Calculated properties

## Cd5HgS2Te4 in P3m1, #156, As_Te defect (site 4 of 4), site fraction 1/12
DFT-PBEsol results
remark: doubtful
net magnetic moment of the simulation cell (spin only): 0.037 Bohr magnetons
largest local spin magnetic moment μ_spin: 0.004 Bohr magnetons

## ordered Cd0.875Hg0.125Se0.875Te0.125 in P3m1, #156, Au_Cd defect (site 1 of 7), site fraction 1/21
HISS results
remark: doubtful
net magnetic moment of the simulation cell (spin only): 0.000 Bohr magnetons
largest local spin magnetic moment μ_spin: 0.054 Bohr magnetons

## Al4CoRh3 in P4/mmm, #123, Pb_Al defect (8-fold site), site fraction 1/16
DFT (r2SCAN) results
remark: doubtful
net magnetic moment of the simulation cell (spin only): 3.004 Bohr magnetons

## Br6K4Mn in R-3c, #167, neutral v_Mn defect, 44-atom host supercell
DFT (LDA) results
net magnetic moment of the simulation cell (spin only): 13 Bohr magnetons
largest local spin magnetic moment μ_spin: 4.729 Bohr magnetons